Calculated properties

the (11-20) rhombohedral BaTiO3 surface (space group R3m, No. 160) (outermost layer a half-occupied layer of O, subsurface BaTiO) was studied in DFT (r2SCAN), where its surface energy γ equals 1.3 J m-2.
A (100)-oriented surface of BaY2ZnO5 (barium yttrium zinc oxide) (space group Pnma, No. 62) (outermost layer 2 O, subsurface Y) was studied in DFT (r2SCAN), where its surface energy γ equals 1.2 J m-2.
A (001)-oriented surface of Ir3Si4 (iridium silicide) (space group Pnma, No. 62) (outermost layer Si, subsurface Ir (out of IrSi), a half-occupied layer of Ir, Si, Si, Si (out of IrSi), Ir and Si) was studied in DFT (r2SCAN), where its surface energy γ equals 2.0 J m-2.
Within DFT (r2SCAN), the (001) AgV2(P2O7)2 surface (space group P-1, No. 2) (outermost layer a half-occupied layer of AgV, subsurface O) is found to have a surface energy γ of 1.3 J m-2.
A (10-14)-oriented surface of La2FeAlO6 (lanthanum iron aluminum oxide) (space group R-3, No. 148) (outermost layer 2 O, subsurface La2FeAlO2) was studied in r²SCAN+U, where its surface energy γ equals 1.3 J m-2.
Within DFT (r2SCAN), the (100) BaCuSeF surface (space group P4/nmm, No. 129) (outermost layer BaCuSeF, subsurface BaCuSeF) is found to have a surface energy γ of 0.5 J m-2.
Within r²SCAN+rVV10, the (001) C9H11Cu2N15 surface (space group P-1, No. 2) (outermost layer HN, subsurface N) is found to have a surface energy γ of 0.2 J m-2.
A (0001)-oriented surface of TiS (titanium sulfide) (space group P-6m2, No. 187) (outermost layer a half-occupied layer of S, subsurface Ti) was studied in DFT (r2SCAN), where its surface energy γ equals 2.0 J m-2.